crystal & case & theory & remark & result \\
\hline
HCl-dosed β-Si$_{3}$N$_{4}$(0001) (2.7 nm⁻² HCl on 6.0 nm⁻² NH$_{2}$ and 6.0 nm⁻² NH) & one impact of a neutral 25 eV Ar atom, incident along the normal, on a line that passes 1.67 Å from Cl 1.9 Å above the top and 1.51 Å from H 0.5 Å above the top, slab at 0 K, depths below the host's highest atom, negative above it & r²SCAN molecular dynamics & one trajectory, not a mean & E$_{kin}$,slab(t = 38.5 fs) 4.16 eV; E$_{kin}$,slab(t = 45.2 fs) 3.71 eV; E$_{kin}$,slab(t = 57.8 fs) 5.92 eV; E$_{kin}$,slab(t = 60.4 fs) 7.14 eV; E$_{kin}$,slab(t = 125.4 fs) 6.77 eV; E$_{kin}$,slab(t = 165.8 fs) 7.15 eV \\
H interstitial close to the Ge(111)/GeO$_{2}$ interface & distance to interface 1 = 2.2 Å, in a-GeO$_{2}$, CN(O) = 1 at q = +1, CN(O) = 1 at q = -1 & TASK & one site in one model; shallow levels aren't counted; includes a wider rearrangement of the stack; the H stays a proton, with its electrons on the stack's own atoms & stable charge state q for E$_{F}$ = E$_{V}$ (Ge) 1 e; q(E$_{F}$ = E$_{C}$), Ge -1 e \\